Simulation summary

SbB4As3O16 (I-4) was studied in r2SCAN0, where its heat of formation equals -1.8 eV/atom.
Within r²SCAN, thiospinel CuRh2S4 is found to have a heat of formation of -0.6 eV/atom.
Ti3Fe5Ge2 (R-3m) was studied in r²SCAN, where its heat of formation equals -0.3 eV/atom.
CoIr4 (I4/m) was studied in r²SCAN, where its heat of formation equals 0.0 eV/atom.
Sm6MoO12 (R-3) was studied in HSE, where its heat of formation equals -3.3 eV/atom.
Sr3WN4 (P-42_1c) was studied in r2SCAN+rVV10, where its heat of formation equals -1.1 eV/atom.
Within r²SCAN, Sr3PbGa2Ta2O12 (R-3) is found to have a heat of formation of -2.8 eV/atom.
ScIrTe (F-43m) was studied in r²SCAN, where its heat of formation equals -1.0 eV/atom.
Within r²SCAN, Cd3SiAs2S2 (P-4m2) is found to have a heat of formation of -0.5 eV/atom.
NaCa2Ir2O7 (Cmc2_1) was studied in r2SCAN+rVV10, where its heat of formation equals -1.8 eV/atom.
BaSrS2 (R-3m) was studied in r2SCAN+rVV10, where its heat of formation equals -2.5 eV/atom.
Within r²SCAN, Y5BiSb4 (I4/m) is found to have a heat of formation of -1.3 eV/atom.